Simulation summary

formula  symmetry  theory  remark  result
Cu2CdSiSSe3  Cm  GGA-PBEsol  -  elastic Debye temperature 270.2 K; hole mass (harmonic mean over directions) 0.256 m_e
MgTi2B6  P6/mmm  SCAN  doubtful: it includes the strain energy of another functional's geometry  formation energy -0.73 eV per atom